Al replacing Pb (Al_Pb) in PbGe (F-43m, No. 216) (25% Al doping) was studied in PBE, where its density of states within about 0.4 eV of the Fermi level equals 0.337 states/eV per atom.
Within rigid-ion Morse (force field), SnTiSr2O6 (P4mm, No. 99) (remark: doubtful) is found to have a volume of 12.8 Å³/atom.
A sheet of MoSSe (P-3m1, No. 164) (5L) was studied in PBE+D3(BJ) (remark: doubtful), where its ionization potential equals 5.33 eV.
Within RPBE, a neutral Sn vacancy (site 3 of 3) in Au5CuSn6 (P-3m1) (36-atom cell) is found to have a density of states within about 0.4 eV of the Fermi level of 0.354 states/eV per atom.
Al5GaAsP5 (Pmm2, No. 25) was studied in PBE, where its hole mass (harmonic mean over directions) equals 0.333 m_e, its shear modulus (Hill average) equals 46.56 GPa, its Young's modulus (Hill average) equals 116.8 GPa, its highest zone-centre vibration of the computed cell equals 442.7 cm⁻¹, its energy of mixing from GaAl5As6 and GaAl5P6 in the Pmm2 structure equals 5.299 meV/atom and its Poisson's ratio (Hill average) equals 0.254.
Within LDA, a neutral missing Ti atom (V_Ti) (next to 6 N) in Ti5CN4 (C2/m, No. 12) (30-atom host supercell) is found to have a density of states within about 0.4 eV of the Fermi level of 0.288 states/eV per atom.
Sn replacing Ga (Sn_Ga) in full-Heusler Ga2IrLi (1 out of 16) was studied in r2SCAN, where its lattice constant a equals 6.066 Å, its mean distance from the doped site to its 8 nearest neighbours equals 2.691 Å and its change in volume per atom equals 1.828 %.
Within PBEsol, the (100) surface of Mg2Hg (Pnma) (12.2 Å film) is found to have a work function of 3.64 eV.
Within rev-vdW-DF2, a neutral missing B atom (V_B) in BN (Fmm2, No. 42) (24-atom host supercell) is found to have a mean outward shift of the defect site's first shell of neighbours of 0.075 Å and a largest shift of a host atom of 0.084 Å.
CuMgO2 (I41/amd, No. 141) was studied in LDA, where its formation energy equals -1.92 eV/atom.
Within Stillinger-Weber (force field), Hg3ZnS4 (P-43m, No. 215) is found to have a volume of 23.8 Å³/atom.
YAl3P2N2 (Cm) was studied in PBE, where its volume equals 16.7 Å³/atom.
Within PBE, As replacing Te (As_Te) (3-fold site) in SnGe2SeTe2 (P3m1, No. 156) (1 out of 8) is found to have a substitution energy of 0.54 eV.
Within PET-OMAD-S+D3(BJ) (machine-learned potential), the (010) surface of InGaAlAs3 (Imm2) (8.2 Å film) is found to have a surface energy of 0.89 J/m2.
A neutral Nb-on-Ta antisite in HfTa2NbC4 (I4/mmm) (32-atom cell, from the pure elements) was studied in MACE-MPA-0 (machine-learned potential), where its formation energy equals 0.23 eV.
AlInPAs (Cm, No. 8) was studied in PBEsol, where its highest zone-centre vibration of the computed cell equals 413.7 cm⁻¹.